Calculated properties

With DFT-r2SCAN, we obtain for ordered Sr<sub>0.75</sub>Ca<sub>0.25</sub>Si<sub>2</sub> (R32) a sunlight absorbed by an opaque piece of 52 %, a daylight through a 10 nm film of 18 %, a width of hyperbolic range of 0.00 eV and a mean interband ε2 from 800 to 2500 nm of 5.3.
Calculations on C<sub>11</sub>H<sub>7</sub>N<sub>5</sub> (Cc) with r2SCAN + spin-orbit coupling yield a valence spin splitting of 0.00 meV and a conduction spin splitting of 0.00 meV.
With r2SCAN+rVV10, we obtain for PdAuTe<sub>4</sub> (P2/m) an elastic constant (C11) of 55.0 GPa, an elastic constant (C12) of 35.5 GPa, an elastic constant (C13) of 15.4 GPa, an elastic constant (C22) of 130 GPa, an elastic constant (C23) of 26.9 GPa and an elastic constant (C33) of 58.9 GPa.
With r2SCAN+rVV10, we obtain for C<sub>8</sub>H<sub>8</sub>BrNO<sub>4</sub>S (P-1) a quadrupole coupling size (S) of 6.58 MHz, a highest NQR line (S) of 3.30 MHz, a field gradient Vzz (Br) of 73.8 ×10²¹ V/m², a field gradient's asymmetry (Br) of 0.11, a quadrupole coupling size (Br) of 551 MHz and a highest NQR line (Br) of 276 MHz.
With r2SCAN+rVV10, we obtain for Na<sub>2</sub>UZr<sub>2</sub>Se<sub>6</sub> (C2/m) a states at the Fermi level of 0.33 per eV per atom.
With DFT-r2SCAN, we obtain for Li<sub>5</sub>IrO<sub>6</sub> (C2/m) a site moments (Ir) of 0.79 μB.
With DFT-r2SCAN, we obtain for LaRhZn (P-62m) a volume of 21 Å³ per atom.
Calculations on La<sub>2</sub>Pd<sub>4</sub>SnP<sub>3</sub> (P-4m2) with DFT-r2SCAN yield a resistivity times mean free path along worst axis of 60.7 ×10⁻¹⁶ Ω m².
Calculations on Ca<sub>3</sub>Co<sub>4</sub>As<sub>4</sub> (I-43m) with DFT-r2SCAN yield a log moment slope with log volume of 2.21 and a hydrostatic bulk modulus of 94.5 GPa.
Calculations on CoSnF<sub>6</sub>·6H<sub>2</sub>O (P-1) with r2SCAN+U+rVV10 yield a volume of 10 Å³ per atom.
Calculations on Sc<sub>3</sub>SbO<sub>7</sub> (Cmcm) with DFT-r2SCAN yield a hole mass (along a) of 0.80 m_e, a hole mass (along c) of 2.2 m_e and a hole mass (along b) of 3.2 m_e.
Calculations on rubidium fluorosulfite (P2<sub>1</sub>/m) with DFT-r2SCAN yield a distance to the next valence band of 0.00 eV.